Calculated properties

Calculations on orthorhombic La4Rh2Ir (#43) with DFT-r2SCAN yield an electron occupation of the 5d subshell per iridium atom of 8.0 and an occupied Ir 5d band center relative to the Fermi level of -2.68 eV.

With DFT-r2SCAN, we obtain for monoclinic BaAgF5 (#15) an electron occupation of the 4d subshell per silver atom of 8.9, a centre of gravity of the occupied Ag 4d states with respect to the top of the valence band of -4.20 eV, an electron occupation of the 5p subshell per barium atom of 6.0, a centre of gravity of the occupied Ba 5p states with respect to the top of the valence band of -10.19 eV, an electron occupation of the 2p subshell per fluorine atom of 5.6 and a centre of gravity of the occupied F 2p states with respect to the top of the valence band of -3.09 eV.

With r2SCAN+rVV10, we obtain for rhombohedral Zn2GaCr3Te8 (#166) an electron occupation of the 3d subshell per zinc atom of 10, an occupied Zn 3d band center relative to the Fermi level of -7.47 eV, an electron occupation of the 4s subshell per gallium atom of 1.2, an occupied Ga 4s band center relative to the Fermi level of -6.95 eV, an electron occupation of the 4p subshell per gallium atom of 1.9 and an electron occupation of the 3d subshell per chromium atom of 4.8.

With r2SCAN+U, we obtain for CuMg14MnO16 (Pmmm) an electron occupation of the 3d subshell per copper atom of 9.5, an occupied Cu 3d band center relative to the Fermi level of -2.28 eV, an electron occupation of the 3d subshell per manganese atom of 5.1, an occupied Mn 3d band center relative to the Fermi level of -3.93 eV, an electron occupation of the 2p subshell per oxygen atom of 5.5 and an occupied O 2p band center relative to the Fermi level of -4.53 eV.

Calculations on tetragonal Bi2ThO4Se (#123) with DFT-r2SCAN yield an electron occupation of the 6s subshell per bismuth atom of 1.8, a centre of gravity of the occupied Bi 6s states with respect to the top of the valence band of -9.52 eV, an electron occupation of the 6p subshell per bismuth atom of 1.5, a centre of gravity of the occupied Bi 6p states with respect to the top of the valence band of -4.28 eV, an electron occupation of the 6d subshell per thorium atom of 1.3 and a centre of gravity of the occupied Th 6d states with respect to the top of the valence band of -4.41 eV.

Calculations on orthorhombic Sb(SO4)F3 (#19) with r2SCAN+rVV10 yield an electron occupation of the 5s subshell per antimony atom of 0.7, a centre of gravity of the occupied Sb 5s states with respect to the top of the valence band of -8.71 eV, an electron occupation of the 5p subshell per antimony atom of 1.0, a centre of gravity of the occupied Sb 5p states with respect to the top of the valence band of -5.58 eV, an electron occupation of the 3p subshell per sulfur atom of 1.3 and a centre of gravity of the occupied S 3p states with respect to the top of the valence band of -6.01 eV.

Calculations on cubic Y6CoIn2 (#225) with DFT-r2SCAN yield an electron occupation of the 5p subshell per indium atom of 2.6 and an occupied In 5p band center relative to the Fermi level of -1.34 eV.

Calculations on AgZn7 (Fm-3m) with DFT-r2SCAN yield an electron occupation of the 4d subshell per silver atom of 9.8, an occupied Ag 4d band center relative to the Fermi level of -5.87 eV, an electron occupation of the 3d subshell per zinc atom of 10 and an occupied Zn 3d band center relative to the Fermi level of -8.02 eV.

With DFT-r2SCAN, we obtain for orthorhombic Sc2MgRh2 (#71) an electron occupation of the 3d subshell per scandium atom of 1.8, an occupied Sc 3d band center relative to the Fermi level of -2.16 eV, an electron occupation of the 4d subshell per rhodium atom of 8.6 and an occupied Rh 4d band center relative to the Fermi level of -2.53 eV.

Calculations on orthorhombic Ag3ZnAl2 (#59) with DFT-r2SCAN yield an electron occupation of the 4d subshell per silver atom of 9.8, an occupied Ag 4d band center relative to the Fermi level of -5.60 eV, an electron occupation of the 3d subshell per zinc atom of 10, an occupied Zn 3d band center relative to the Fermi level of -7.85 eV, an electron occupation of the 3p subshell per aluminum atom of 2.7 and an occupied Al 3p band center relative to the Fermi level of -3.97 eV.

With DFT-r2SCAN, we obtain for monoclinic FeP4 (#15) an electron occupation of the 3d subshell per iron atom of 7.1, a centre of gravity of the occupied Fe 3d states with respect to the top of the valence band of -1.79 eV, an electron occupation of the 3p subshell per phosphorus atom of 3.4 and a centre of gravity of the occupied P 3p states with respect to the top of the valence band of -4.77 eV.

With r2SCAN+rVV10, we obtain for cubic Fr2LiYbCl6 (#225) an electron occupation of the 5d subshell per ytterbium atom of 1.9, an electron occupation of the 4f subshell per ytterbium atom of 13.1, a centre of gravity of the occupied Yb 4f states with respect to the top of the valence band of -1.52 eV, an electron occupation of the 3p subshell per chlorine atom of 5.6 and a centre of gravity of the occupied Cl 3p states with respect to the top of the valence band of -1.14 eV.

Calculations on tetragonal La2Cu4Zn3Al (#115) with DFT-r2SCAN yield an electron occupation of the 3d subshell per zinc atom of 10, an occupied Zn 3d band center relative to the Fermi level of -7.37 eV, an electron occupation of the 3p subshell per aluminum atom of 2.7 and an occupied Al 3p band center relative to the Fermi level of -2.39 eV.

With DFT-r2SCAN, we obtain for tetragonal Ni2PtCu (#139) an electron occupation of the 3d subshell per nickel atom of 8.8, an occupied Ni 3d band center relative to the Fermi level of -1.92 eV, an electron occupation of the 5d subshell per platinum atom of 9.1, an occupied Pt 5d band center relative to the Fermi level of -3.82 eV, an electron occupation of the 3d subshell per copper atom of 9.7 and an occupied Cu 3d band center relative to the Fermi level of -2.83 eV.

Calculations on monoclinic K2Tl3GaBr6 (#12) with r2SCAN+rVV10 yield an electron occupation of the 3p subshell per potassium atom of 6.0, a centre of gravity of the occupied K 3p states with respect to the top of the valence band of -12.84 eV, an electron occupation of the 6s subshell per thallium atom of 1.9, a centre of gravity of the occupied Tl 6s states with respect to the top of the valence band of -3.98 eV, an electron occupation of the 6p subshell per thallium atom of 0.8 and an electron occupation of the 4s subshell per gallium atom of 1.9.

With DFT-r2SCAN, we obtain for tetragonal CeRu2Si2 (#139) an electron occupation of the 5d subshell per cerium atom of 2.2, an occupied Ce 5d band center relative to the Fermi level of -2.73 eV, an electron occupation of the 4f subshell per cerium atom of 1.1, an occupied Ce 4f band center relative to the Fermi level of -0.54 eV, an electron occupation of the 4d subshell per ruthenium atom of 7.5 and an occupied Ru 4d band center relative to the Fermi level of -2.51 eV.